LDA (SIESTA, on a learned potential's structure, single-ζ) predicts that a (10-13) grain boundary in Ru with its tight atom taken out has a GB resistance-area product (RA) of 0.5545 fΩ m².